Calculated properties

Calculations on cubic Cr1 F3 in Pm3̄m, #221 with r2SCAN+U yield a splitting between the top valence band and the next same-spin band of 0.00 eV.
Calculations on monoclinic Br4 Co1 K1 Rb1 in P2₁/m, #11 with r2SCAN+U+rVV10 yield a splitting between the top valence band and the next same-spin band of 0.00 eV.
With r2SCAN, we obtain for YIr2O6 in P-31m a splitting between the top valence band and the next same-spin band of 0.01 eV.
With r2SCAN, we obtain for monoclinic Mg1 O12 Ru2 Sr6 in C2/m, #12 a splitting between the top valence band and the next same-spin band of 0.00 eV.